Calculated properties

rhombohedral barium sulphite (space group R3m, No. 160)
functional: r²SCAN
magnetic moment: 0.00 μB per atom

Ba4GaSb3O12 (space group I41/amd)
functional: r2SCAN+rVV10
E_f: -2.38 eV atom⁻¹

CsCl-type LiAg
functional: r²SCAN
elastic shear modulus: 13 GPa
Young's modulus (Y): 36 GPa

orthorhombic ordered W0.5Mo0.5S2 (space group Pmmn, No. 59), temperature: 300
functional: r2SCAN+rVV10
r2SCAN-BTE phonon thermal conductivity at 300 K, maximised over all directions: 99.77 W/(m·K)
isotopically pure average lattice thermal conductivity at 300 K (r2SCAN, BTE): 66.09 W/(m·K)
r2SCAN BTE 4ph share of heat-carrying phonon scattering at T = 300 K: 2.3 %
κ-weighted median phonon MFP (r2SCAN, BTE, 300 K): 184.7 nm
a-axis lattice thermal conductivity at 300 K (r2SCAN, phonon BTE): 2.96 W/(m·K)
lattice thermal conductivity along the b axis at 300 K (BTE, r2SCAN): 99.77 W/(m·K)

rhombohedral ScTi4Si2N8 (space group R-3m, No. 166)
functional: r²SCAN
V/N: 10.1 A^3/atom

hexagonal TlSr6Ag3Te14 (space group P6_3/mcm, No. 193)
functional: r2SCAN+rVV10
magnetic moment: 0.00 μB per atom

tetragonal CuHg2GaS4 (space group I-42m, No. 121), temperature: 300
functional: Boltzmann equation in r2SCAN
isotropic average of the lattice thermal conductivity at 300 K at the r2SCAN level: 1.09 W/(m·K)
minimum over directions of the lattice thermal conductivity κl at 300 K from r2SCAN Boltzmann transport: 0.66 W/(m·K)
ratio of largest to smallest principal lattice thermal conductivity at 300 K from the phonon Boltzmann equation at the r²SCAN level: 1.98
mean relative spectral width of the phonon modes at 300 K from Boltzmann transport theory at the r²SCAN level: 5.10 %
relative coherence contribution to the lattice thermal conductivity at 300 K (BTE, r2SCAN): 13.00 %

BaSn2S2 (space group P-3m1), (10-11) surface
functional: r2SCAN+rVV10
remark: perhaps lowered by a distortion
E_surf: 0.51 J/m^2

orthorhombic ordered Cd0.5Zn0.5P2(101) surface (space group C222_1, No. 20)
functional: r²SCAN
work function Φ: 4.98 eV

monoclinic copper monoxide
functional: r2SCAN+U with independent particles and r2SCAN+U's gap, where absorption reaches 1 per μm
remark: by direct transitions alone, 0.71 eV above the indirect gap
absorption onset (α = 1 μm⁻¹): 1.73 eV

monoclinic Cu2CdPtO4 (space group C2/m, No. 12)
functional: HSE06
calculated band-gap energy: 1.99 eV

AuTaO3 (space group R3c)
functional: TASK
calculated band-gap energy: 1.64 eV

orthorhombic oxygen difluoride (space group Aea2, No. 41)
functional: HSE06
calculated band-gap energy: 5.48 eV

orthorhombic LuNbO3 (space group Amm2, No. 38)
functional: r2SCAN with independent particles and HSE06's gap, at 589 nm
birefringence Δn at 589 nm for a photon energy below the direct gap: 1.161
refractive index n at 589 nm (below the direct band gap): 2.91

rhombohedral Cu5Ga2Al3O10 (space group R-3m, No. 166)
functional: an optimally tuned hybrid (PBE-based, with a spin-orbit correction)
excess of the minimum direct energy gap over Eg as predicted by the optimally tuned hybrid: 0.96 eV

Mo4C15O4N3Cl8 (space group Amm2), wavelength: 633, thickness: 10
functional: r2SCAN, for the best-conducting or the mean polarisation
energy of the lowest-lying plasmon mode for the most conducting or the mean polarization: 2.83 eV

orthorhombic Ti3TaFe2NiIrAs4 (space group Pmm2, No. 25), gap: own, wavelength: 365, period: 100, width: 30, height: 150
functional: r2SCAN with the gap of VASP's r2SCAN, with independent particles
film RI at 365 nm: 3.77
film extinction coefficient at 365 nm: 2.93

hexagonal Ti2CuC (space group P6_3/mmc, No. 194)
functional: r²SCAN
E_f: -0.46 eV atom⁻¹

PbS5 (space group P21/m), temperature: 300, bands: hse06, carriers: holes, doping: 19
functional: strained cells' levels (r2SCAN, without spin-orbit coupling)
DP constant for holes: 0.9 eV

monoclinic ordered Ge0.75Si0.25O2 (space group C2/m, No. 12)
functional: r²SCAN
volumetric mass density: 5.81 g/cm³
energy above the convex hull of competing phases: 50 meV atom⁻¹
cohesive energy: 5.32 eV atom⁻¹

rhombohedral Hf3B3N (space group R-3m, No. 166)
functional: r²SCAN
magnetic moment: 0.00 μB per atom

tetragonal ZrTiRu4Sn2 (space group P4/mmm, No. 123)
functional: r2SCAN+rVV10
magnetic moment: 0.00 μB per atom

rhombohedral Nb3BN(11-23) surface (space group R-3, No. 148)
functional: r²SCAN
E_surf: 2.30 J/m^2

Ca4LaIr (space group I4/m)
functional: r²SCAN
magnetic moment: 0.00 μB per atom